DFT results

Q: What does HSE06 give for neutral S on the Bi site in BiSrBS4 (space group P-1, #2) (28-atom cell, from the pure elements) (remark: doubtful: it includes the strain energy of another functional's geometry)?
A: The formation energy is 2.15 eV.